Formula; Functional; Remark; Absolute VBM position (vacuum level = 0) [eV]; Vacuum-aligned conduction band minimum [eV]
bare amorphous Al2O3; r2SCAN+rVV10; "one small patch, and a learned potential made the glass; a thin slab's edges, which may be those of its other face"; -7.20; -2.87
bare GaSb(110); HSE06//r2SCAN+rVV10; a thin slab's edges, which may be those of its other face; -4.83; -3.83